First-principles data

TaPt2SSe5 in P3m1 (-1.6% biaxial strain in the (0001) plane) was studied in r2SCAN+D3(BJ), where its average volume per atom equals 21.2 Å^3/atom.
Ga3B2P3Sb2 in #160 ((0001) in-plane biaxial strain of -0.5%) was studied in DFT (r2SCAN), where its average volume per atom equals 19.4 Å^3/atom.
Cs2Sr2BiAs in #99 was studied in DFT (r2SCAN), where its average volume per atom equals 46.0 Å^3/atom.
Within hybrid DFT (HSE06), CaZnGa2Al in I-4m2 (+3% biaxial strain in the (001) plane) is found to have an average volume per atom of 20.5 Å^3/atom.